DFT results

Co2NiSi3P6 [C2, #5], at 4 GPa / PBEsol+DMFT / maximum PM-phase persistent d-shell moment: 0.279 Bohr magnetons / maximum equal-time d-shell moment: 1.406 Bohr magnetons / quasi-particle mass in units of the bare band mass: 1.349
Y2CrN [C2/m, #12] / PBEsol+DMFT / maximum PM-phase persistent d-shell moment: 4.501 Bohr magnetons / maximum equal-time d-shell moment: 4.568 Bohr magnetons
TiSiC2 [P-4m2, #115], [001] axis strained uniaxially by -1% / PBEsol+DMFT / maximum PM-phase persistent d-shell moment: 0.017 Bohr magnetons / maximum equal-time d-shell moment: 1.461 Bohr magnetons
TaZrTi2N4 [Pmm2, #25] / PBEsol+DMFT / maximum PM-phase persistent d-shell moment: 0.140 Bohr magnetons / maximum equal-time d-shell moment: 1.432 Bohr magnetons / quasi-particle mass in units of the bare band mass: 1.137